Computed values

1. CH₄ on clean anatase TiO₂(101), coverage 0.86 per nm², intact: RPA@PBEsol//r2SCAN+rVV10 adsorption energy (negative if bound) -0.16 eV